DFT results

1. α-cristobalite SiO2(101) with 4.9 OCH3 per nm², C atom (in CH3; bonded to 3 H, and to C of the surface) of reacted GaMe3 (split into C2H6Ga (on O) and C2H6 (with CH3 from the slab, with no bond to the surface)), coverage 0.61 per nm²: PBEsol ΔSCF on r2SCAN+rVV10 geometries (remark: not checked against measurements; other products may be lower) shift in carbon 1s binding energy from that of carbon bonded to 3 H and Ga in trimethylgallium vapour -0.32 eV